Q: What does r2SCAN+SOC + Boltzmann transport with a constant mean free path give for SrAg in Pnma (r²SCAN geometry, b < c < a setting) (remark: not checked against measurements)?
A: The Δρ<sub>⊥</sub>/ρ<sub>0</sub> (orbital, averaged over three axes, Bλ = 100 T·nm) is 4.3 %, the Δρ<sub>⊥</sub>/ρ<sub>0</sub> (orbital, averaged over three axes, Bλ = 1000 T·nm) is 77 %, the orbital Δρ<sub>∥</sub>/ρ<sub>0</sub> averaged over three axes at Bℓ = 100 T·nm is 1.1 % and the orbital Δρ<sub>∥</sub>/ρ<sub>0</sub> averaged over three axes at Bℓ = 1000 T·nm is 14 %.

Task: estimate the HSE06 result for Al incorporated on the Si sublattice in sinoite (Si<sub>2</sub>N<sub>2</sub>O) (total magnetic moment 2 μB for q = +1 and 1 μB for q = 0) (remark: such values missed their lab check).
Answer: effective phonon energy ħΩ in charge state +1, along the +1/0 configuration coordinate 54 meV, relaxation energy in charge state 0, from the equilibrium geometry of charge state +1 0.92 eV, Huang–Rhys factor on the q = 0 potential energy surface, starting from the q = +1 structure 12 and effective phonon energy ħΩ in charge state 0, along the +1/0 configuration coordinate 66 meV

Q: What does RPBE//r2SCAN+rVV10 give for the reaction HCl(g) → HCl(surface, split or whole) on HCl/a-HfO<sub>2</sub> at 6.7 HCl adsorbed per nm², with 6.7 OH per nm² before adsorption (surface area of 1.20 nm² per cell) (remark: not checked against measurements; a rebuilt layer, which a real surface needn't reach; one patch of a glass that a learned potential made)?
A: The average reaction energy from zero to this coverage is -0.56 eV and the mean energy change of the reaction on going from 5.0 nm⁻² to this coverage is -0.74 eV.

Task: estimate the r2SCAN result for Se incorporated on the N sublattice in wurtzite AlN in P6<sub>3</sub>mc (net charge +1 e) (remark: such values missed their lab check, which had only other elements).
Answer: mean Al 2p BE shift vs. defect-free bulk in the initial-state approximation (3 atoms 2.3 Å from the defect centre, lower-valued of 2 groups at this distance) 0.66 eV, Al 2p BE(defective) − BE(pristine), initial state only, single atom, higher-valued of 2 kinds of site at 2.3 Å from the defect centre 0.80 eV and Al 2p XPS binding energy shift from the pristine host (initial-state approximation, one atom 3.2 Å away from the defect center) 0.72 eV

Q: What does TASK on r2SCAN geometries give for Cd-substituted InAs (F-43m, 3.12% Cd occupancy on the In site, 5.6×10²⁰ cm⁻³) (periodic impurity array (q = 0), undoped r2SCAN+rVV10 latt. params., w/o SOC) (remark: not checked against measurements)?
A: The ΔE<sub>VBM</sub> (doped minus undoped, host cores aligned) is 0.073 eV, the valence-band-edge spectral weight after doping is 98 %, the Cd share of the VB edge is 1.9 %, the shift of the conduction band minimum on doping, referenced to the host atomic cores is 0.074 eV, the fraction of spectral weight preserved at the conduction band edge is 99 % and the Cd contribution to the conduction band minimum is 1.2 %.

Q: What does r2SCAN + T-matrix and Boltzmann transport give for In incorporated on the Mg sublattice in rock-salt MgO (charge state +1, free-carrier scattering neglected) (remark: this method missed its lab check on dopants that give free carriers; the defect's scattering is probably a little low)?
A: The lattice heat conductivity for 1 × 10¹⁷ defects per cubic centimetre at 300 K is 53.7 W/mK, the lattice thermal conductivity at 300 K for a defect concentration of 1 × 10¹⁸ cm⁻³ is 53.5 W/mK, the κ<sub>ph</sub> (T = 300 K, n<sub>def</sub> = 1 × 10¹⁹ cm⁻³) is 51.2 W/mK, the κ<sub>L</sub> at 300 K with 1 × 10²⁰ defects/cm³ is 40.5 W/mK and the κ<sub>L</sub> at 300 K with 1 × 10²¹ defects/cm³ is 19.1 W/mK.

Task: estimate the r2SCAN+rVV10 result for one Xe atom in low-k organosilicate glass (SiCOH) with a 2:3 CH3:Si ratio (Si<sub>27</sub>C<sub>18</sub>O<sub>45</sub>H<sub>54</sub> supercell) (remark: not checked against measurements; the glass is a bond-switching model; in some cells the top is approximate, as no saddle converged, or one of the path's saddles is unconfirmed, so the barrier may be too low, or a lower path may be missing).
Answer: median permeation barrier over 5 cells (highest point on the lowest-barrier path through the glass, relative to the free gas) 0.41 eV, activation energy for permeation with ZPE correction (peak of the most favourable route through the glass, measured from the free gas, median across 5 cells) 0.42 eV, median migration energy E<sub>m</sub> of 5 model cells (deepest site to the peak of the lowest-barrier path across the glass) 0.67 eV and ZPE-corrected diffusion barrier (highest point on the lowest-barrier path through the glass, relative to the most stable site, median of 5 cells) 0.67 eV

Q: What does r2SCAN+rVV10 give for the etch step (*Si)GeCl3 + H(g) → *Si• + GeHCl3(g) (H• breaking the last Ge-Si back bond, from the Ge side) on Si(111) capped by a monolayer of H, one on each topmost Si (surface area of 1.15 nm² per cell) (remark: not checked against measurements; its electronic state is in doubt)?
A: The E(adsorbed products) − E(separated reactants) is -0.86 eV and the E<sub>des</sub>(product) is 0.31 eV.

Task: estimate the PBE0-D3(BJ)//ωB97X-D3(BJ) result for the gas-phase dissociative ionization e⁻ + Al(nPr)Cl2 → Al(nPr)Cl⁺ + Cl + 2 e⁻ (remark: not checked against measurements).
Answer: thermochemical threshold at 0 K 11.56 eV

Q: What does CCSD(T)//ωB97X-D3(BJ) give for the gas-phase EI fragmentation ReO<sub>3</sub>Br + e⁻ → [ReO<sub>3</sub>]⁺ + Br + 2e⁻ (remark: not checked against measurements; some of this molecule's thresholds have a large triples correction)?
A: The thermochemical threshold at 0 K is 13.96 eV.

Task: estimate the ωB97X-D3(BJ) result for gaseous BCl2(NCO) (name: dichloro(isocyanato)borane).
Answer: zero-point energy 0.564 eV, harmonic wavenumber of the lowest-frequency vibration 64 cm-1 and ω<sub>max</sub> (harmonic) 2378 cm-1

Q: What does transition-state theory on rev-vdW-DF2//r2SCAN+rVV10 give for the reaction RuO4 → RuO3* + O* at a full inhibitor layer of 1,2,4-triazole (bound by triazole → C2H3N3*; 3.8 per nm²), less one molecule per cell, on clean (0001) surface of ruthenium (1.57 nm² supercell, gas pressure 10 Pa) (remark: not checked against measurements; from a constrained structure, not a true saddle; with estimated vibrations)?
A: The log10 of the site-normalised net rate (s⁻¹) at 150 °C, parallel reactions not considered is 4.3, the log10 of the site-normalised net rate (s⁻¹) at 250 °C, parallel reactions not considered is 4.3 and the log10 of the site-normalised net rate (s⁻¹) at 350 °C, parallel reactions not considered is 4.2.

Task: estimate the LAK result for CsCl-type LuHg in Pm-3m (DFT-r2SCAN optimised crystal structure).
Answer: ρλ at constant λ 11.8 ×10⁻¹⁶ Ω m²

Task: estimate the r2SCAN+rVV10 result for a surface P atom (bonded to 3 In; level with the surface's top heavy atom; one of 6 alike) of clean InP(110).
Answer: P-In bond length (min) 2.51 Å and largest bond length d(P–In) 2.57 Å

Q: What does PBE0-D3(BJ)//ωB97X-D3(BJ) give for the electron-induced ion-pair dissociation of gaseous SiF(NH<sub>3</sub>) into NH<sub>3</sub>⁺ and SiF⁻ (remark: not checked against measurements)?
A: The thermochemical threshold at 0 K is 9.94 eV.

Task: estimate the DD-PBE0 on HSE06 geometries result for Pt incorporated on the Si sublattice in quartz (SiO<sub>2</sub>) in P3<sub>2</sub>21 (charge +1, spin 1/2, about C2 symmetry, nucleus: Si with 4 O at 1.59 to 1.68 Å, 3.13 Å from the atom with the most spin, mean of 2 alike) (remark: the ground state is unsure).
Answer: atomic spin population (Voronoi partitioning) 0.001 electrons

Q: What does RPBE on r2SCAN+rVV10 geometries give for one gold atom on an unsupported 1H-phase WS<sub>2</sub> monolayer with one sulfur vacancy on the upper side (remark: not checked against measurements)?
A: The ΔE‡ for downward passage through the sheet, relative to the landing site on the upper face is 6.85 eV and the through-layer migration barrier for an atom landing on the lower face, relative to its landing site is 5.57 eV.

Task: estimate the CCSD(T)//ωB97X-D3(BJ) result for the gas-phase dissociative electron attachment e⁻ + SnClI3 → SnClI2⁻ + I (remark: not checked against measurements).
Answer: thermochemical threshold at 0 K -1.67 eV

Task: estimate the scalar-relativistic r2SCAN result for the Zr + Au system (two neutral atoms in free space) (lowest state found, positive when the dipole vector (− to +) points toward Au).
Answer: dipole moment function μ(R) at R = 0.8 Å -5.87 D, dipole moment function μ(R) at R = 0.9 Å -2.53 D, dipole moment function μ(R) at R = 1 Å -3.20 D, dipole moment function μ(R) at R = 1.1 Å -4.34 D, dipole moment function μ(R) at R = 1.2 Å -5.49 D and dipole moment function μ(R) at R = 1.3 Å -6.14 D

Q: What does ωB97M-V//ωB97X-D3(BJ) give for the oxidative addition reaction MoI<sub>4</sub> + NH<sub>3</sub> → MoH(NH<sub>2</sub>)I<sub>4</sub> in the gas phase (remark: this method missed its lab check on activation energies)?
A: The enthalpy of activation at 298 K (triplet pathway, from separated reactants) is 191.5 kJ/mol.

Task: estimate the scalar-relativistic ωB97M-V result for the Zn + Y system (two neutral atoms in free space) (lowest state found, impact parameter b = 0, vs. E<sub>cm</sub>) (remark: not checked against measurements).
Answer: minimum interatomic separation R<sub>min</sub> in a collision at 1000 eV 0.607 Å and minimum interatomic separation R<sub>min</sub> in a collision at 3000 eV 0.4246 Å

Task: estimate the PBEsol result for Ru<sub>3</sub>Sn<sub>7</sub> in Im-3m (DFT-r2SCAN optimised crystal structure).
Answer: Sharvin conductance per unit area through the (001) plane 0.296 ×10¹⁵ S/m², Sharvin conductance per unit area through the (110) plane 0.291 ×10¹⁵ S/m² and Sharvin conductance per unit area through the (111) plane 0.292 ×10¹⁵ S/m²

Q: What does PBEsol (partly with r2SCAN force constants) + T-matrix and Boltzmann transport give for Pt incorporated on the In sublattice in ZnInGaO<sub>4</sub> in R3m (ordered cell, q = +1, no phonon-electron scattering, isotropic average) (remark: the same calculation in r2SCAN missed its lab check on dopants that give free carriers; the defect's scattering is probably a little low; the real, disordered material conducts heat much less well)?
A: The lattice heat conductivity for 1 × 10¹⁷ defects per cubic centimetre at 300 K is 23.2 W/mK, the lattice thermal conductivity at 300 K for a defect concentration of 1 × 10¹⁸ cm⁻³ is 23.2 W/mK, the κ<sub>ph</sub> (T = 300 K, n<sub>def</sub> = 1 × 10¹⁹ cm⁻³) is 23.0 W/mK, the κ<sub>L</sub> at 300 K with 1 × 10²⁰ defects/cm³ is 21.2 W/mK and the κ<sub>L</sub> at 300 K with 1 × 10²¹ defects/cm³ is 14.4 W/mK.

Q: What does r2SCAN+rVV10 give for a free-standing (100) film of 6 cation layers cut from θ (C2/m) Al2O3 (indexed on a 11.8 × 2.9 × 5.6 Å cell, 2×1 cell, with 2 NH3 taken up on each face per 33 Å² cell) (remark: not checked against measurements; some molecules are loosely bound and turn easily; sensitive to the arrangement of H; the k-mesh can miss a band edge)?
A: The mean electron affinity χ of the two faces, referenced to the bulk conduction band minimum is -0.59 eV.